First-principles data

ordered Cd$_{0.2}$Zn$_{0.8}$Se (I$\bar{4}$m2, no. 119)
functional: DFT (r2SCAN)
lattice vibrational free energy at 200 K: -1 meV per atom

amorphous S$_{46}$Se$_{38}$Ga$_{16}$
functional: r2SCAN with HSE06's shift
computed optical band gap E$_g$ from the Tauc plot: 1.707 eV

SrAu2F8 (Pnnm), 197Au Mössbauer spectrum
functional: DFT (r2SCAN)
gold quadrupole splitting Δ: -2.01 mm/s
V$_{zz}$ at the Au nucleus: -18.8 ×10²¹ V/m²
(V$_{xx}$ − V$_{yy}$)/V$_{zz}$ at the Au site: 0.23

C$_{12}$H$_8$MnN$_2$O$_4$ (C2/c, no. 15)
functional: r2SCAN+SOC
MAE density: 0.0013 MJ/m³
magnetocrystalline energy: 0.0021 meV per magnetic atom